crystal & space group & experimental value & functional & mean κ_lat (T = 300 K) [W m-1 K-1] & κph(300 K) perpendicular to the c axis [W m-1 K-1] & κL along the c axis at 300 K [W m-1 K-1] & mean phonon thermal conductivity κph at 300 K, excluding phonon-isotope scattering [W m-1 K-1] \\
\hline
wurtzite GaSb & P63mc & GaSb (F-43m): thermal conductivity = 32 W/(m K); GaSb (cubic, F-43m): thermal conductivity = 35 W/(m K) (298 K); GaSb (zincblende, F-43m): thermal conductivity = 33 W/(m K) (298 K) & PET-OMat-S (machine-learned potential) & 17.29 & 17.17 & 17.51 & 17.57 \\